Task: estimate the WC result for Cu2HgGeS4 (space group P1).
Answer: near-Fermi-level density of states (DOS, window half-width ≈ 0.4 eV) 0.228 states/eV per atom